First-principles data

Crystal, System, Functional, Remark, BE(As 3d5/2) relative to the Fermi edge with single-line experimental calibration [eV]
Mo(110) surface with a 1/2 ML (2×1) oxygen overlayer in threefold sites, "As atom (in AsH; bonded to H, and to 3 Mo of the surface) of reacted AsH3 (split into AsH (on Mo) and 2 × H (on Mo)), adsorbate coverage of 0.89 per nm²", RPBE ΔSCF on r2SCAN+rVV10 geometries, "its lab check passed, but had no case like this; its calibration, in a metal, may not carry over; other products may be lower", 40.45